When V2CAsP in P2/m is calculated with rVV10 (remark: doubtful: the cell and its end members may not have kept one structure), the mixing energy relative to V₂CAs₂ and V₂CP₂ in the R3̄m structure is 39.16 meV atom⁻¹.

We ran DFT (LDA) on AlGaNP in P3m1 and found that its bulk modulus B0 is 112 GPa.

When Ti2MnRu in Fm-3m is calculated with WC, the calculated Eg is 0.00 eV.

When WCu3 in Pmm2 is calculated with BEEF-vdW, the density of states within about 0.2 eV of the Fermi energy is 0.627 states/eV per atom and the average electron speed at the Fermi level is 3.221 10⁵ m/s.

When Cu2GeSSe2 in Cmc21 (+2.4% biaxial strain in the (010) plane, other dimensions held) is calculated with B3LYP, the calculated direct band gap is 1.016 eV.

We ran HSE12 on Nb3Mo4Cu in I4/mmm and found that its calculated Eg is 0.00 eV.

When Ga₃La₂Ba in P4/mmm (cell parameters taken from CaLa₂Ga₃) is calculated with DFT (PBEsol), the density of states within about 0.2 eV of the Fermi energy is 0.703 states/eV per atom.

We ran PBEsol+DMFT on LaRu2Si2B in P4/mmm and found that its largest local d moment surviving at long times in the paramagnet is 0.034 Bohr magnetons, its largest equal-time local magnetic moment of any d shell is 1.459 Bohr magnetons and its quasi-particle mass in units of the bare band mass is 1.062.